Simulation summary

- YPdAl in Pnma, (001) surface plane, 3.8 Å slab: HSE03 (remark: doubtful: it includes the strain energy of another functional's geometry) γ_surf 1.30 J m⁻²
- Ca2PtAu in Fm-3m: HSE12s mean density of states in a window of roughly ±0.4 eV centred on EF 0.386 states/eV per atom
- Fe3Al in P6_3/mmc: r²SCAN V/N 12.2 A^3/atom
- ZrTiAs, (100)-oriented film, roughly 8 angstroms thick: MS1 mean density of states in a window of roughly ±0.2 eV centred on EF 0.948 states/eV per atom
- Cd2Zn5Te7 in R3m, V_Zn× (site 5 of 5), 42-atom supercell, elemental reference states: SevenNet-l3i5+D3(BJ) (machine-learned potential) E_f 1.59 eV
- Sr2PdIn2Sn4 in I4/mmm, La_Sr, 1 out of 8: HISS mean density of states in a window of roughly ±0.4 eV centred on EF 0.405 states/eV per atom
- Hf4S4SeTe3 in P3m1, Br_S (site 2 of 4), 1 out of 12: rVV10 mean density of states in a window of roughly ±0.4 eV centred on EF 0.339 states/eV per atom
- Au5Ag2Zn5 in C2/m, V_Au× (next to 2 Ag, 3 Au and 7 Zn), 36-atom supercell, elemental reference states: r²SCAN E_f 0.84 eV